Simulation summary

Q: What does DFT-LDA give for orthorhombic Ta₃N₅ (+2.25% shear deformation between [001] and [010])?
A: The electron effective mass is 0.38 m_e.

Task: estimate the r2SCAN meta-GGA result for NiAgRh₃ (Cm) (remark: doubtful: it includes the strain energy of another functional's geometry).
Answer: formation energy 0.2 eV/atom

Q: What does SCAN give for moncheite (PtTe₂)?
A: The density of states within about 0.2 eV of the Fermi level is 0.395 states/eV per atom and the mean Fermi velocity is 5.642 10⁵ m/s.

Q: What does HSE03 give for BaSiO3 (R-3m) (+1.5% biaxial strain in the (0001) plane)?
A: The calculated band gap is 4.7 eV.

Task: estimate the mBJ result for Ba₄Zn₂PNAs₂ (Pm) (under biaxial strain of -1.5% in the (001) plane).
Answer: calculated band gap 1.1 eV

Task: estimate the MS0 result for Mn₃Sn₂Se₂ (R3̄m) (spin polarization neglected).
Answer: density of states within about 0.4 eV of the Fermi level 0.695 states/eV per atom

Q: What does rVV10 give for C₂₀H₁₀F₈O₄ (P1̄)?
A: The lattice constant a is 4.622 Å, the lattice constant b is 5.512 Å, the lattice constant c is 17.84 Å, the density is 1.768 g/cm³ and the mean distance to the nearest neighbour is 1.235 Å.

Q: What does DFT-LDA give for FeNi₂Ga (P4/mmm)?
A: The density of states within about 0.2 eV of the Fermi level is 0.931 states/eV per atom, the mean Fermi velocity is 1.928 10⁵ m/s, the spin polarisation near the Fermi level is -72.37 %, the largest spin moment on one atom is 2.288 μB, the magnetocrystalline anisotropy (positive for an easy axis) is 0.069 meV/atom and the magnetocrystalline anisotropy per volume (positive for an easy axis) is 1.017 MJ/m³.

Task: estimate the PET-OMat-S (machine-learned potential) result for ZrTiZnGa (I4̄m2).
Answer: elastic constant C44 79.91 GPa, Poisson's ratio (Hill average) 0.321, longitudinal speed of sound in a polycrystal 4.951 km/s, transverse speed of sound in a polycrystal 2.544 km/s and elastic Debye temperature 328.5 K

Task: estimate the r2SCAN meta-GGA result for TaCoNiTi (F4̄3m) (remark: doubtful: the cells may be in different spin or electronic states, so their differences needn't come from the stated change).
Answer: density 10.24 g/cm³, mean distance to the nearest neighbour 2.632 Å, lattice constant a 6.079 Å and mean distance from the Ti site to its 8 nearest neighbours 2.632 Å

Q: What does r²SCAN+SOC give for ZrPt₂Sn (P4₂/mmc)?
A: The formation energy is -0.7 eV/atom.

Task: estimate the DFT (PBEsol) result for Ba5BiSbO2 (Cm).
Answer: calculated band gap 0.9 eV